DFT results

According to LAK on r2SCAN geometries, a Zn atom (bonded to 4 O; 3.17 Å from the defect) at an O vacancy (charge +2; the missing O was bonded to 2 In and 2 Zn; nearest metals In at 1.6 Å, Zn at 2.8 Å, In at 2.8 Å, Zn at 3.2 Å and Zn at 3.2 Å) in amorphous InZnO_x (In/Zn = 1/3) (remark: such values missed their lab check; a learned potential made the glass; includes a lasting rearrangement of the glass) has a quadrupole coupling C_Q of ⁶⁷Zn of 28.8 MHz.
According to r2SCAN+rVV10, a Cl atom (in Cl3Ge; bonded to Ge; one of 2 alike) of reacted GeCl4 (split into Cl3Ge (on Co and Si) and Cl (on Co and Si)) on CoSi₂(111) (bare, Si-Co-Si termination) (areal coverage of 0.91 per square nanometer) (remark: other products may be lower) has a bond length Cl-Ge of 2.16 Å and a height above the adsorbate-free surface's top heavy atom of 3.1 Å.
According to HSE06//r2SCAN+rVV10, the reaction HCl(g) → HCl(surface, split or whole) on initially bare α-quartz SiO2(0001), closed by siloxane bridges, after adsorbing 2.8 HCl per nm² (1.44 nm² cell) (remark: not checked against measurements; a rebuilt layer, which a real surface needn't reach) has a mean reaction energy (from zero up to this coverage) of -0.55 eV and a mean reaction energy (from 1.4 per nm² up to this coverage) of -0.40 eV.
At the rev-vdW-DF2 level, an ordered monolayer of the phosphonic acid C8H19O3P (R-PO(OH)2 → RPO3H* + H*, R = octyl, H* on a surface anion) on bare wurtzite ZnO(10-10) (grafting density 3.98 molecules/nm², 2 per simulation cell) (remark: this kind of calculation missed its lab check; such tilts were far too large; a proton has passed between the heads, so the equation gives their average form) shows a mean tilt of the tails from the surface normal of 40.5 degrees.
At the DFT-PBEsol level, the fcc Cu (bottom) / fcc Ir (top) interface on (111) planes (most stable of 3 small samples, stacked bottom to top, 13:12 surface unit cells, max. strain 1.7%, 16° twist between close-packed directions, the two interfacial planes randomly intermixed (~50% of atoms exchanged)) (remark: the same calculation in r2SCAN missed its lab check; the mixing is imposed, and needn't be stable) shows a work of adhesion (between the lower Cu and the upper Ir, including the energy of unmixing) of 3.22 J/m².
At the r2SCAN with semicore states level, a Ga atom (bonded to 4 O at 1.83 to 1.90 Å) (the lower in coupling of 2 such) in amorphous In-Ga-Zn-O (In:Ga:Zn = 2:1:1) (no defects, quench #7) (remark: such values missed their lab check; a learned potential made the glass) shows a quadrupole coupling C_Q of ⁷¹Ga of 20.2 MHz.
According to HSE06 ΔSCF on r2SCAN+rVV10 geometries, an F atom (bonded to Hf; accepting an H bond from N; F-Hf 1.95 Å) of intact adsorbed HfF4 on amorphous Si₃N₄ slab terminated by NH₂ (4.3 nm⁻²) and NH (4.3 nm⁻²) (areal coverage of 0.86 per square nanometer) (remark: its lab check passed, but had no case like this; one small patch, and a learned potential made the glass; the surface is metastable, as it has a lower form) has a core-level F 1s binding energy (from the vacuum level of the adsorbate-free surface, calibrated to one measured line) of 688.97 eV.
According to PBE0-D3(BJ)/SMD//B3LYP-D4, the aqueous cleavage of the Si-Si bond of SiH2-SiH2 in the ring SiH2(SiH2)3 (a cluster model of amorphous silicon) by water (direct mechanism in pure water, no adduct, 3 extra explicit H2O) (remark: this method missed its lab check) has a Gibbs energy of the reactant complex relative to the separated reactants (25 °C) of 24.1 kJ/mol, a Gibbs energy of the first transition state relative to the separated reactants (Si-O forms, Si-Si breaks and H transfer, 25 °C) of 93.7 kJ/mol, a Gibbs energy of the intermediate relative to the separated reactants (with the bond broken and a new group on the center, 25 °C) of 56.5 kJ/mol, a Gibbs energy of the second transition state relative to the separated reactants (2 H transfers, 25 °C) of 54.8 kJ/mol and a Gibbs energy of the product complex relative to the separated reactants (25 °C) of -78.7 kJ/mol.